Simulation summary

α-PbO2-type TiO2 (100) surface, film 4.6 angstroms in thickness / Buckingham (force field) / surface energy: 2.4 J/m²; vs experiment: TiO2 (rutile, P42/mnm): mean surface energy 2.2 J/m² (surface enthalpy)
Sc2CO (10-10) surface (space group #166), film 4.6 angstroms in thickness / LDA (remark: doubtful: it includes the strain energy of another functional's geometry) / surface energy: 2.9 J/m²
rock-salt RbBr (space group Fm-3m), (110) surface, 7.3 Å film / MACE-MPA-0 (machine-learned potential) / surface energy: 0.3 J/m²
polar orthorhombic HfO2 (100) surface (space group #29), film 10.4 angstroms in thickness / LDA (remark: doubtful: it includes the strain energy of another functional's geometry) / surface energy: 1.9 J/m²
AgCu4Al5 (010) surface (space group #8), film 6.1 angstroms in thickness / PET-OMat-S (machine-learned potential) / surface energy: 1.1 J/m²
FeSb2 (space group Pnnm), (010) surface, 6.4 Å film / SevenNet-l3i5 (machine-learned potential) / surface energy: 0.8 J/m²
MoAlSi (0001) surface (space group #153), film 6.6 angstroms in thickness / PET-MAD-S 1.6 (machine-learned potential) / surface energy: 2.3 J/m²
wurtzite InN (11-20) surface, film 3.6 angstroms in thickness / PBEsol (remark: doubtful: it includes the strain energy of another functional's geometry) / surface energy: 1.2 J/m²
Ta2AsP (010) surface (space group #44), film 8.5 angstroms in thickness / MACE-MPA-0 (machine-learned potential) / surface energy: 2.2 J/m²
HfNbC2 (11-20) surface (space group #166), film 4.8 angstroms in thickness / PBE / surface energy: 3.4 J/m²
La2Ni2In (100) surface (space group #127), film 7.5 angstroms in thickness / PBE (remark: doubtful: it includes the strain energy of another functional's geometry) / surface energy: 1.1 J/m²
YAl2N3 (10-10) surface (space group #164), film 8.1 angstroms in thickness / PBE / surface energy: 2.5 J/m²
rutile GeO2 (001) surface, film 5.8 angstroms in thickness / MACE-MPA-0 (machine-learned potential) / surface energy: 0.9 J/m²
C49 TiSi2 (001) surface, film 7.1 angstroms in thickness / SevenNet-0 (machine-learned potential) / surface energy: 1.4 J/m²
CaBaS2 (11-20) surface (space group #166), film 8.5 angstroms in thickness / PBEsol / surface energy: 0.7 J/m²
Zn2SeTe (11-20) surface (space group #160), film 8.4 angstroms in thickness / PET-MAD-S 1.6+D3(BJ) (machine-learned potential) / surface energy: 0.5 J/m²